DFT results

C54-TiSi₂(111), Si-terminated: cyclo[CH(SiI)CHCHCHCH]* → cyclo[CH(Si)CHCHCHCH]* + I* by harmonic transition-state theory on RPBE//rev-vdW-DF2 (remark: no saddle, as the path falls straight to the products) → log10(k_1/s⁻¹), forward step, T = 200 °C 3.8, log10(k_1/s⁻¹), forward step, T = 300 °C 4.9, log10(k_1/s⁻¹), forward step, T = 400 °C 5.8, log10 of the backward rate constant in site⁻¹ s⁻¹ at 300 °C and unit coverages 7.0